compound & space group & case & theory & remark & result \\
\hline
bare a-InGaZnO$_{4}$ surface & - & In atom (bonded to 3 N, and to 2 O of the surface) of intact adsorbed In(NMe2)3, 0.86 nm⁻² coverage & HSE06 ΔSCF on r²SCAN+rVV10 geometries & its lab check passed, but had no case like this; one small patch, and a learned potential made the glass & In 3d5/2 binding energy shift relative to the substrate peak 0.33 eV \\
initially bare Si0.5Ge0.5(100), with buckled dimers (p(2×2)), after adsorbing 6.5 F per nm² & - & reaction 1/2 F2(g) → F(surface), in-plane supercell area: 1.23 nm2 & HSE06//r²SCAN+rVV10 & r2SCAN+rVV10 missed its lab check on metals; a rebuilt layer, which a real surface needn't reach; one random arrangement of the alloy & integral reaction energy at this coverage, averaged from zero coverage -4.39 eV; mean ΔE$_{rxn}$ from 4.9 nm⁻² up to this coverage -4.44 eV \\
clean Cu(111) surface & - & reaction SiMe3Cl → C3H8ClSi* + H* (by C-H scission; SiMe3Cl = chlorotrimethylsilane), A = 0.88 nm², P = 10 Pa & transition-state theory on rev-vdW-DF2//r²SCAN+rVV10 & this method missed its lab check on sticking probabilities; assumes that the H is carried off & log10 of net reaction events per site per second at 150 °C, disregarding competing reactions -10.7; log10 of net reaction events per site per second at 250 °C, disregarding competing reactions -8.5; log10 of net reaction events per site per second at 350 °C, disregarding competing reactions -7.0; log10 of net reaction events per site per second at 450 °C, disregarding competing reactions -5.9 \\
the gas-phase oxidative addition RhCl(CO) + SiH4 → RhH(SiH3)Cl(CO) & - & - & CCSD(T)//ωB97X-D3(BJ) & the same calculation in ωB97M-V missed its lab check on transition metals' reaction enthalpies & enthalpy of reaction at 298 K -191.2 kJ mol⁻¹ \\
rhodium & No. 225 & cleavage along the (111) plane, interlayer spacing 2.19 Å at the cleavage plane & r2SCAN & - & dangling-bond density of the as-cut surface 48.0 per nm²; longitudinal modulus along the plane normal 545 GPa \\
Zn(C$_{2}$H$_{5}$)F/Ru(0001) & - & - & detailed balance with unit sticking on r²SCAN+rVV10//rev-vdW-DF2 & the same calculation in rev-vdW-DF2 missed its lab check on binding energies & common logarithm of the desorption rate coefficient k$_{des}$ in s⁻¹ at 200 °C -3.4; common logarithm of the desorption rate coefficient k$_{des}$ in s⁻¹ at 300 °C 0.0; common logarithm of the desorption rate coefficient k$_{des}$ in s⁻¹ at 400 °C 2.3 \\
4H-SiC(0001), with one H on each top Si atom, after adsorbing 1.0 HCl per nm² & - & reaction HCl(g) → HCl(surface, split or whole), in-plane supercell area: 0.98 nm2 & RPBE//r²SCAN+rVV10 & r2SCAN+rVV10 missed its lab check on metals; a rebuilt layer, which a real surface needn't reach; on the hexagonally stacked one of this polytype's two terraces & integral reaction energy at this coverage, averaged from zero coverage 0.77 eV \\
the gas-phase reaction LaCl → La + Cl & - & - & a collision-limit estimate on r²SCAN-D4//PBE0-D3(BJ) & not checked against measurements; a ground state's spin is unsure; spin-orbit coupling is treated only roughly & upper limit of log10 k∞ (k∞ in s⁻¹) at 200 °C -41.4; upper limit of log10 k∞ (k∞ in s⁻¹) at 300 °C -31.6; upper limit of log10 k∞ (k∞ in s⁻¹) at 400 °C -24.8 \\
Si dangling bond back-bonded to three O atoms near the interface of SiO$_{2}$ on the polar (0001) and (000-1) faces of 4H-SiC & - & in a-SiO$_{2}$ 4.6 Å from interface 1, the Si-face 4H-SiC(0001)/a-SiO$_{2}$ interface & HSE06 & one site in one model; this method missed its lab check & E$_{t}$ − E$_{v}$ (+1/0), 4H-SiC 2.06 eV; thermodynamic charge-transition level ε(+1/0) below the conduction-band minimum of 4H-SiC 1.07 eV; ε(+1/0) − E$_{VBM}$, a-SiO$_{2}$ 4.41 eV; thermodynamic transition level (+1/0), energy below the conduction band minimum of amorphous SiO$_{2}$ 3.06 eV; E$_{t}$ − E$_{v}$ (0/-1), 4H-SiC 3.11 eV; thermodynamic charge-transition level ε(0/-1) below the conduction-band minimum of 4H-SiC 0.03 eV \\
Si2H6 adsorbed on Mo(321) & - & - & rev-vdW-DF2 & this method missed its lab check on binding energies; some starts fell apart, so it may be short-lived & ΔG of adsorption at 200 °C and a pressure of 10 Pa, harmonic adsorbate model -1.59 eV; ΔG of adsorption at 300 °C and a pressure of 10 Pa, harmonic adsorbate model -1.34 eV; ΔG of adsorption at 400 °C and a pressure of 10 Pa, harmonic adsorbate model -1.08 eV \\
cubic zinc-blende Al$_{0.83}$Sc$_{0.17}$N with 2.08% of the cations substituted by In & - & zero external stress, random alloy modelled by one Al$_{39}$Sc$_{8}$InN$_{48}$ SQS & r²SCAN+rVV10 & not checked against measurements & a 4.460 Å \\
splitting of surface-bound MoO(NH$_{2}$)Cl$_{3}$ into surface-bound MoO(NH)Cl$_{3}$ and one hydrogen adatom on the (001) face of beta-Mo$_{2}$N terminated by molybdenum and nitrogen & - & - & harmonic transition-state theory on rev-vdW-DF2 & this method missed its lab check on barriers & log10(k$_{f}$/s⁻¹) at 200 °C -1.4; log10(k$_{f}$/s⁻¹) at 300 °C 1.2; log10(k$_{f}$/s⁻¹) at 400 °C 3.1; log10 of the reverse reaction rate per site in s⁻¹ at unit coverages and 300 °C 1.4 \\
nitrogen on the oxygen site with added hydrogen near the interface of a-HfO$_{2}$ on a-InGaZn$_{4}$O$_{7}$ & - & d$_{int}$ = 2.7 Å (in a-InGaZn$_{4}$O$_{7}$, from interface #1) & HSE06 & one site in one model; the passivant doesn't stay bonded at the defect; its depth differs with its charge; this method missed its lab check & isotropic 14N hyperfine splitting constant of the atom bearing the most spin density, in the +3 charge state 38.0 MHz \\
non-crystalline Si$_{3}$N$_{4}$ with 4.3 surface NH$_{2}$ and 4.3 surface NH per square nanometer & - & reaction Ru(dmbd)(CO)3 → RuC9H10O3(NH2)* (in which the surface's Si-N bond parts, with what it took from the surface in brackets; Ru(dmbd)(CO)3 = tricarbonyl(2,3-dimethylbutadiene)ruthenium), 1.16 nm² periodic slab model & r²SCAN+rVV10 & one patch of a glass that a learned potential made; the slab has a lower form & O–Si separation at the saddle point for the bond that forms 2.18 Å; C–N separation at the saddle point for the bond that forms 1.52 Å; Si–N separation at the saddle point for the bond that breaks 1.99 Å; lower limit on the imaginary-mode wavenumber at the TS 155 1/cm \\
reaction [V(H$_{2}$O)$_{6}$]³⁺ + Cl⁻ ⇌ [VCl(H$_{2}$O)$_{5}$]²⁺ + H$_{2}$O in aqueous solution & - & - & PBE0-D3(BJ)/SMD//B3LYP-D4 with no outer waters & the same calculation in ωB97M-V/SMD missed its lab check; the method's mean absolute error on like measurements is 8.8 log units & log stability constant (log₁₀ K) at 25 °C 12.1 \\
isolated slab of 10 cation layers cut parallel to the (010) plane of β-Ga$_{2}$O$_{3}$ (space group C2/m) & - & reference cell for hkl: 12.2 × 3.0 × 5.8 Å, adsorbate loading per face: 3 HF per 69 Å² & PBEsol on r²SCAN+rVV10 geometries & not checked against measurements; sensitive to the arrangement of H & absolute value of the vacuum-level discontinuity across the film 0.00 eV \\